| crystal | symmetry | method | result |
|---|---|---|---|
| Na4OsH6 | R-3c | r2SCAN | hole mass (in the ab plane) 11 m_e; hole mass (along c) 7.2 m_e |
| Rh₄Pt₅Cu | P4/mmm | r2SCAN | electrons per atom (filled shells, Rh 4d) 8.2; band centre from the Fermi level (filled shells, Rh 4d) -2.85 eV; electrons per atom (filled shells, Pt 5d) 8.9; band centre from the Fermi level (filled shells, Pt 5d) -3.69 eV; electrons per atom (filled shells, Cu 3d) 9.7; band centre from the Fermi level (filled shells, Cu 3d) -2.48 eV |
| V5AlC2 | Immm | r2SCAN | interband ε2 (0.5 eV) 72; interband ε2 (0.75 eV) 58; interband ε2 (1 eV) 39; interband ε2 (1.25 eV) 32; interband ε2 (1.5 eV) 26; interband ε2 (2 eV) 24 |
| MgTiNi₂Bi₂ | I4̄2d | r2SCAN | distance to the next valence band 0.04 eV |
| YAg(SeO4)2 | R-3 | r2SCAN shifted to the HSE06 gap | refractive index at long wavelengths 1.79; electronic permittivity 3.19; refractive index at 589 nm 1.81; birefringence at long wavelengths 0.022; birefringence at 589 nm 0.023; Abbe number 49 |
| Ca5Pd2Sb | I4/mcm | r2SCAN | nearest neighbours (Pd–Pd) 2.74 Å; nearest neighbours (Ca–Pd) 3.04 Å; nearest neighbours (Ca–Sb) 3.34 Å |
| CoAuTe₄ | P2/m | r2SCAN+rVV10 | states at Fermi level with spin-orbit coupling 0.27 per eV per atom |
| La₆P₃TeS₂ | C2/m | r2SCAN+rVV10 | formation energy -2.08 eV per atom |